Simulation summary

r2SCAN+rVV10 run on adsorbed H2 on bare Cu(111), intact molecule, surface coverage 1.14 nm^-2 (remark: at best metastable, as a reacted form is lower in r2SCAN+rVV10) finished: shortest nonbonded distance from adsorbate H to surface Cu = 2.83 Å, largest change in H-H bond length on adsorption = 0.005 Å